Task: estimate the DFT-PBEsol result for neutral phosphorus on the nickel site (P_Ni) (11-fold site) in hexagonal dinickel phosphide (27-atom host supercell).
Answer: mean outward shift of the defect site's first shell of neighbours 0.033 Å and largest shift of a host atom 0.306 Å

Task: estimate the DFT-PBE result for the neutral aluminum vacancy (V_Al) in zincblende aluminum arsenide in F4̄3m (32-atom host supercell).
Answer: mean outward shift of the defect site's first shell of neighbours -0.101 Å and largest shift of a host atom 0.101 Å

Task: estimate the DFT-PBE result for the neutral zirconium vacancy (V_Zr) (site 1 of 2) in ordered Hf₀.₂₅Zr₀.₇₅O₂ in P4̄2m (24-atom host supercell).
Answer: mean outward shift of the defect site's first shell of neighbours 0.105 Å and largest shift of a host atom 0.199 Å

Q: What does DFT-r2SCAN give for a neutral Ga-on-Te antisite in InGaTe2 in R-3m (28-atom cell)?
A: The mean outward shift of the defect site's first shell of neighbours is -0.189 Å and the largest shift of a host atom is 0.207 Å.

Task: estimate the DFT-PBEsol result for the neutral scandium vacancy (V_Sc) in TaScC₂ in R3̄m (28-atom host supercell).
Answer: mean outward shift of the defect site's first shell of neighbours 0.053 Å and largest shift of a host atom 0.058 Å

Task: estimate the DFT (LDA) result for neutral magnesium on the thallium site (Mg_Tl) (site 1 of 2) in Tl₂Hf₃Mg₃ in Amm2 (32-atom host supercell).
Answer: mean outward shift of the defect site's first shell of neighbours -0.009 Å and largest shift of a host atom 0.044 Å

Q: What does DFT-r2SCAN give for the neutral nitrogen vacancy (V_N) (next to 2 Hf and 4 Zr) in ordered Hf₀.₇₅Zr₀.₂₅N in P4/mmm (32-atom host supercell)?
A: The mean outward shift of the defect site's first shell of neighbours is 0.000 Å and the largest shift of a host atom is 0.056 Å.

Task: estimate the DFT-PBEsol result for the neutral silicon vacancy (V_Si) in MoWCSi in P3m1 (36-atom host supercell).
Answer: mean outward shift of the defect site's first shell of neighbours -0.003 Å and largest shift of a host atom 0.112 Å

Q: What does DFT-PBEsol give for a neutral Al vacancy (site 1 of 3) in PdZnAl6 in Pmmm (32-atom cell)?
A: The mean outward shift of the defect site's first shell of neighbours is -0.034 Å and the largest shift of a host atom is 0.087 Å.

Task: estimate the DFT-r2SCAN result for a neutral O vacancy (site 4 of 8) in MgZn3O4 in P3m1 (48-atom cell).
Answer: mean outward shift of the defect site's first shell of neighbours -0.087 Å and largest shift of a host atom 0.332 Å

Task: estimate the DFT-PBE result for neutral silver on the titanium site (Ag_Ti) in AgTi₂ in I4/mmm (27-atom host supercell).
Answer: mean outward shift of the defect site's first shell of neighbours 0.014 Å and largest shift of a host atom 0.049 Å

Task: estimate the PBE+D3(BJ) result for the neutral selenium vacancy (V_Se) (next to 3 Hf) in Sn₂HfS₄Se₂ in P3m1 (36-atom host supercell).
Answer: mean outward shift of the defect site's first shell of neighbours 0.065 Å and largest shift of a host atom 0.066 Å

Q: What does PBE+D3(BJ) give for the neutral tellurium vacancy (V_Te) in ordered GaTe₀.₂₅Se₀.₇₅ in P3m1 (32-atom host supercell)?
A: The mean outward shift of the defect site's first shell of neighbours is -0.317 Å and the largest shift of a host atom is 0.336 Å.

Task: estimate the DFT-PBE result for neutral titanium on the sodium site (Ti_Na) in O3-TiNaO₂ (28-atom host supercell).
Answer: mean outward shift of the defect site's first shell of neighbours -0.078 Å and largest shift of a host atom 0.142 Å

Task: estimate the DFT-PBEsol result for neutral gallium on the aluminum site (Ga_Al) in AlGa₂As₃ in Imm2 (30-atom host supercell).
Answer: mean outward shift of the defect site's first shell of neighbours 0.005 Å and largest shift of a host atom 0.005 Å

Task: estimate the DFT-r2SCAN result for a neutral Co vacancy (site 4 of 4) in Th2Co17 in R-3m (38-atom cell) (remark: doubtful: the cells may differ in a second way, such as a distortion that only some of them made, so their differences needn't come from the stated change).
Answer: mean outward shift of the defect site's first shell of neighbours -0.020 Å and largest shift of a host atom 0.275 Å